Calculated properties

InGaP2 in Cm, no. 8 by r2SCAN+rVV10 (remark: doubtful: it includes the strain energy of another functional's geometry) -> E_form -0.41 eV per atom
CaV2O6 in C2/m, (110) surface, 13.7 Å film by GGA-PBEsol -> average distance from each atom to its closest neighbor 1.760 angstrom, geometric slab thickness excluding atomic radii 12.86 angstrom, separation of the closest pair of atoms 1.630 angstrom
Si2CGe in R3m, neutral Ge-on-Si antisite (next to 1 C), 28-atom cell by r²SCAN -> density of states within about 0.4 eV of the Fermi energy 0.083 states/eV per atom
fluorite-type nickel disilicide (111) surface, 15.6 Å thick film by GGA-PBEsol -> density of states within about 0.2 eV of the Fermi energy 0.321 states/eV per atom
Pt2GeSi in Pm, no. 6, Al_Si center (next to 2 Ge and 6 Pt), 25% Al substitution by WC -> density of states within about 0.4 eV of the Fermi energy 0.247 states/eV per atom
Cs2O (dicesium oxide) in R-3m, no. 166 by GGA-PBE -> computed widest DOS gap near the Fermi level EF 0.520 eV, computed gap between the highest occupied and lowest unoccupied levels 0.520 eV [experiment: band gap 2.0 eV (n-type)]
rock-salt CsCl in Fm-3m by HSE -> computed minimum direct band gap 6.377 eV [experiment: CsCl (Pm-3m): band gap 8.3 eV]
LaY5Nb2O14 in C2/m, no. 12 by rSCAN (remark: doubtful: it includes the strain energy of another functional's geometry) -> ΔE_mix vs. Cmcm La3NbO7 and Cmcm Y3NbO7 -17.98 meV per atom
wurtzite GaSb in P63mc, (11-20) surface, 10.7 Å film by r²SCAN -> electron affinity (EA) 3.80 eV [experiment: GaSb (zinc blende, F-43m): electron affinity 4.06 eV]
ZrVSi in P4/nmm, no. 129 by GGA-PBEsol -> computed Eg 0.00 eV
Hf3ZrTi2N6 in P-1, no. 2, Nb_Ti center, 1-in-4 replacement by GGA-PBEsol -> substitutional energy 1.23 eV
GeSi3 in P3m1, no. 156, Al_Si center (next to 1 Ge and 3 Si), 1-in-27 replacement by r²SCAN -> cell length a 3.878 angstrom, c-axis lattice parameter 6.406 angstrom, mean distance between the dopant and its 4 nearest neighbours 2.437 angstrom, lattice volume change on a per-atom basis 0.654 %
GeBiSbS4 in R3m, no. 160, 2D form, thickness of 2 layers by rev-vdW-DF2 -> average distance from each atom to its closest neighbor 2.712 angstrom, vertical height h between the lowest and highest atoms 22.12 angstrom, average layer spacing d_avg 12.40 angstrom
AlB2N3 in I-4m2, (100) surface, 8.1 Å film by HSE06@PBE -> computed Eg 2.81 eV
Na3SbSe2S2 in Fmm2, no. 42 by r²SCAN -> highest Gamma-point phonon wavenumber of the calculated cell 381.0 cm⁻¹
TiNiCu (110) surface in I4mm, no. 107, 11.1 Å thick film by GGA-PBE -> density of states within about 0.2 eV of the Fermi energy 0.645 states/eV per atom